Simulation summary

When C5H7N5O6 in P-1 is calculated with r2SCAN+rVV10 shifted to the HSE06 gap, the direct absorption edge (α = 1 μm⁻¹) is 4.23 eV, the calculated onset–gap separation (E_onset − E_gap) is 0.00 eV, the direct absorption edge (α = 10 μm⁻¹) is 4.46 eV, the optical absorption coefficient for vertical transitions at a wavelength of 589 nm is 0.00 per μm and the theoretical maximum power conversion efficiency of a 0.5 μm thick solar cell from direct absorption is 0.0 %. We ran r2SCAN shifted to the HSE06 gap on monoclinic ScSnF7 in #14 and found that its direct absorption edge (α = 1 μm⁻¹) is 7.75 eV, its calculated onset–gap separation (E_onset − E_gap) is 0.08 eV, its direct absorption edge (α = 10 μm⁻¹) is 8.15 eV, its optical absorption coefficient for vertical transitions at a wavelength of 589 nm is 0.00 per μm and its theoretical maximum power conversion efficiency of a 0.5 μm thick solar cell from direct absorption is 0.0 %. When rhombohedral CsZnP3O9 in #146 is calculated with r2SCAN shifted to the HSE06 gap, the direct absorption edge (α = 1 μm⁻¹) is 7.56 eV, the calculated onset–gap separation (E_onset − E_gap) is 0.54 eV, the direct absorption edge (α = 10 μm⁻¹) is 8.74 eV, the optical absorption coefficient for vertical transitions at a wavelength of 589 nm is 0.00 per μm and the theoretical maximum power conversion efficiency of a 0.5 μm thick solar cell from direct absorption is 0.0 %. When podlesnoite (BaCa2(CO3)2F2) is calculated with r2SCAN shifted to the HSE06 gap, the direct absorption edge (α = 1 μm⁻¹) is 7.30 eV, the calculated onset–gap separation (E_onset − E_gap) is 0.52 eV, the direct absorption edge (α = 10 μm⁻¹) is 8.45 eV, the optical absorption coefficient for vertical transitions at a wavelength of 589 nm is 0.00 per μm and the theoretical maximum power conversion efficiency of a 0.5 μm thick solar cell from direct absorption is 0.0 %. We ran r2SCAN shifted to the HSE06 gap + spin-orbit coupling on monoclinic LiPoO2Br in #11 and found that its direct absorption edge (α = 1 μm⁻¹) is 3.71 eV, its calculated onset–gap separation (E_onset − E_gap) is 0.18 eV, its direct absorption edge (α = 10 μm⁻¹) is 3.77 eV, its optical absorption coefficient for vertical transitions at a wavelength of 589 nm is 0.00 per μm and its theoretical maximum power conversion efficiency of a 0.5 μm thick solar cell from direct absorption is 0.5 %. When Rb3Ac2BiSe6 in C2/m is calculated with r2SCAN shifted to the HSE06 gap + spin-orbit coupling, the direct absorption edge (α = 1 μm⁻¹) is 2.78 eV, the calculated onset–gap separation (E_onset − E_gap) is 0.02 eV, the direct absorption edge (α = 10 μm⁻¹) is 2.78 eV, the optical absorption coefficient for vertical transitions at a wavelength of 589 nm is 0.00 per μm and the theoretical maximum power conversion efficiency of a 0.5 μm thick solar cell from direct absorption is 7.4 %. When orthorhombic lithium sulphide (Li2S) in #62 is calculated with r2SCAN shifted to the HSE06 gap, the direct absorption edge (α = 1 μm⁻¹) is 5.38 eV, the calculated onset–gap separation (E_onset − E_gap) is 0.44 eV, the direct absorption edge (α = 10 μm⁻¹) is 5.74 eV, the optical absorption coefficient for vertical transitions at a wavelength of 589 nm is 0.00 per μm and the theoretical maximum power conversion efficiency of a 0.5 μm thick solar cell from direct absorption is 0.0 %. When triclinic NiSeO2 in #1 is calculated with r2SCAN+U shifted to the HSE06 gap, the direct absorption edge (α = 1 μm⁻¹) is 2.82 eV, the calculated onset–gap separation (E_onset − E_gap) is 0.05 eV, the direct absorption edge (α = 10 μm⁻¹) is 3.14 eV, the optical absorption coefficient for vertical transitions at a wavelength of 589 nm is 0.00 per μm and the theoretical maximum power conversion efficiency of a 0.5 μm thick solar cell from direct absorption is 6.7 %. When monoclinic BaTiGeO5 in #15 is calculated with r2SCAN shifted to the HSE06 gap, the direct absorption edge (α = 1 μm⁻¹) is 4.39 eV, the calculated onset–gap separation (E_onset − E_gap) is 0.13 eV, the direct absorption edge (α = 10 μm⁻¹) is 4.59 eV, the optical absorption coefficient for vertical transitions at a wavelength of 589 nm is 0.00 per μm and the theoretical maximum power conversion efficiency of a 0.5 μm thick solar cell from direct absorption is 0.0 %. When trigonal Ba2TeBr2 in #164 is calculated with r2SCAN+rVV10 shifted to the HSE06 gap, the direct absorption edge (α = 1 μm⁻¹) is 3.92 eV, the calculated onset–gap separation (E_onset − E_gap) is 0.24 eV, the direct absorption edge (α = 10 μm⁻¹) is 4.09 eV, the optical absorption coefficient for vertical transitions at a wavelength of 589 nm is 0.00 per μm and the theoretical maximum power conversion efficiency of a 0.5 μm thick solar cell from direct absorption is 0.1 %. We ran r2SCAN+rVV10 shifted to the HSE06 gap on monoclinic LiBa2AlS4 in #11 and found that its direct absorption edge (α = 1 μm⁻¹) is 4.07 eV, its calculated onset–gap separation (E_onset − E_gap) is 0.89 eV, its direct absorption edge (α = 10 μm⁻¹) is 4.87 eV, its optical absorption coefficient for vertical transitions at a wavelength of 589 nm is 0.00 per μm and its theoretical maximum power conversion efficiency of a 0.5 μm thick solar cell from direct absorption is 0.2 %. When trigonal KAsTeO6 in #149 is calculated with r2SCAN shifted to the HSE06 gap, the direct absorption edge (α = 1 μm⁻¹) is 5.38 eV, the calculated onset–gap separation (E_onset − E_gap) is 0.46 eV, the direct absorption edge (α = 10 μm⁻¹) is 5.69 eV, the optical absorption coefficient for vertical transitions at a wavelength of 589 nm is 0.00 per μm and the theoretical maximum power conversion efficiency of a 0.5 μm thick solar cell from direct absorption is 0.0 %.